We ran r²SCAN on HSE06 geometries on a F–Ga defect pair (F_O–Ga_Mg) in rock-salt MgO (charge +1, spin 1/2, about C4v symmetry, nucleus: O with 5 Mg at 2.09 to 2.13 Å and 1 Ga at 2.15 Å, 2.15 Å from the atom with the most spin, mean of 4 alike) (remark: this charge is never the stable one) and found that its ¹⁷O nuclear quadrupole coupling e²Qq/h is -1.54 MHz and its local spin population from Voronoi analysis is 0.087 electrons.

We ran r²SCAN on HSE06 geometries on a C–vacancy defect pair (C_Al–Vac_Al) in α-Al₂O₃ (charge +3, spin 5/2, about C1 symmetry, nucleus: O with 4 Al at 1.87 to 1.98 Å, 9.23 Å from the atom with the most spin) and found that its ¹⁷O nuclear quadrupole coupling e²Qq/h is 3.11 MHz and its local spin population from Voronoi analysis is 0.152 electrons.

When Ge on Zr's site next to Hf on Zr's site in monoclinic ZrO2 (P21/c) (charge +1, spin 1/2, about C1 symmetry, nucleus: O with 1 Ge at 1.89 Å and 2 Zr at 2.14 to 2.28 Å, 2.63 Å from the atom with the most spin) is calculated with r²SCAN on HSE06 geometries, the ¹⁷O nuclear quadrupole coupling e²Qq/h is -5.03 MHz and the local spin population from Voronoi analysis is 0.044 electrons.

When W on Hf's site next to interstitial H in monoclinic HfO2 (P21/c) (charge -1, spin 1, about C1 symmetry, nucleus: O with 3 Hf at 2.07 to 2.16 Å and 1 W at 2.67 Å, 2.67 Å from the atom with the most spin) is calculated with r²SCAN on HSE06 geometries, the ¹⁷O nuclear quadrupole coupling e²Qq/h is 0.46 MHz and the local spin population from Voronoi analysis is 0.061 electrons.